First-principles data

NaFeO6Cl (P312) / DFT-r2SCAN / net spin moment: 0.22 Bohr magnetons per atom
gamma′-trinickel aluminide (Pm3̄m, no. 221), +1.2% biaxial strain in the (110) plane / DFT-r2SCAN (remark: without LO-TO splitting) / ω_max(Γ): 343 1/cm
TaTiN (P4/nmm, no. 129) / DFT-r2SCAN / E_f: -0.90 eV/atom
YLuF₂Cl₄ (C2, no. 5) / DFT-PBEsol / static relative permittivity: 10.8
La2Sc3P4As (Imm2), +2.4% biaxial strain in the (010) plane / DFT-PBEsol / theoretical bandgap energy: 0.00 eV
ScCd₃AlO₆ (R3m, no. 160) / MACE-MPA-0 (machine-learned potential) (remark: without LO-TO splitting) / ω_max(Γ): 634 1/cm
GaAl₂N₂Sb (P2₁, no. 4) / AM05 (remark: doubtful: it includes the strain energy of another functional's geometry) / E_f: -0.55 eV/atom
FrTl2NbSe2S2 (Fmm2) / PET-MAD-S 1.6 (machine-learned potential) / E_f: -0.99 eV/atom
Cs₃Br₂Cl (Cmcm, no. 63) / DFT-r2SCAN / mean atomic volume: 46.7 Å³/atom
ZrAu₂Zn (P4/mmm, no. 123) / DFT-PBEsol / C13: 129.9 GPa / C33: 188.9 GPa / C44: 76.21 GPa / Drude ħω_p (rms average over x, y and z): 6.585 eV / free-carrier plasma energy in the ab plane: 7.154 eV / product of resistivity and electron mean free path, averaged over directions: 8.645 10⁻¹⁶ Ω m²
In2GaAlSe4 (C2), +1.5% biaxial strain in the (001) plane / DFT-HSE06 / theoretical bandgap energy: 1.97 eV
Sn2PtS3Se3 (P3m1) / mTASK / theoretical bandgap energy: 0.91 eV
BaRuNiGe₂ (I4̄m2, no. 119) / DFT-PBEsol / mean atomic volume: 19.9 Å³/atom
zinc-blende AlP (F-43m), -1% uniaxial strain along [110] / DFT-r2SCAN / strain energy: 0.900 meV per atom / uniaxial stress (tension positive): -1.406 GPa
Na2Al2PoTe3 (Fmm2) / vdW-DF-C09 / mean atomic volume: 28.9 Å³/atom
ZrNiSi₂ (P4mm, no. 99) / PET-OMat-S (machine-learned potential) / bulk modulus B_0: 115 GPa
NiPdIn₂ (P4/mmm, no. 123) / PET-OMAD-S (machine-learned potential) / arithmetic mean of the Voigt and Reuss shear moduli: 36.31 GPa / VRH Young's modulus: 99.60 GPa / highest zone-center phonon frequency of the computed cell: 207.1 1/cm / mixing energy relative to PdIn and NiIn in the Pm3̄m structure: 24.57 meV per atom / VRH Poisson's ratio: 0.371 / polycrystalline P-wave velocity: 4.184 km/s
MgTiIrAl (F4̄3m, no. 216) / DFT-r2SCAN / static relative permittivity: 36.4
Al₂BP₂As (I4̄m2, no. 119), -2.4% biaxial strain in the (001) plane / MS2 / theoretical minimum direct band gap: 1.347 eV
SrBe₂PAs (I4mm, no. 107) / DFT-r2SCAN / cell length a: 3.735 Å / c-axis lattice parameter: 12.69 Å / crystal density: 3.967 g/cm3 / mean NN distance: 2.452 Å
ordered InAs₀.₂₅Sb₀.₇₅ (R3m, no. 160) / TPSS / electronic DOS in a window of about ±0.2 eV centered on the Fermi energy: 0.042 states/eV per atom
WMo₂Pt (P4/mmm, no. 123) / rev-vdW-DF2 / electronic DOS in a window of about ±0.2 eV centered on the Fermi energy: 0.821 states/eV per atom / average Fermi velocity: 5.955 10⁵ m/s
Ru₅PdSi₄ (P4/mmm, no. 123) / DFT-PBEsol / ρ(300 K): 19.2 uOhm cm
SrZrBi₂O₈ (C2/m, no. 12) / SevenNet-l3i5 (machine-learned potential) / bulk modulus B_0: 116 GPa